Calculated properties

## amorphous InGaZnO4, In atom (bonded to 6 O; 3.53 Å from the defect) at an O vacancy holding one H (charge -1; as H on metal; the missing O was bonded to 3 In and 1 Ga; nearest metals In at 1.6 Å, In at 1.8 Å, In at 2.2 Å, Zn at 3.5 Å and Ga at 3.6 Å)
LAK on r²SCAN geometries results
remark: such values missed their lab check, which had only other elements; a learned potential made the glass; metals trap two of the electrons, and in HSE06 such forms are almost never as stable as charge +1
quadrupole coupling constant C_Q of ¹¹⁵In: 266 MHz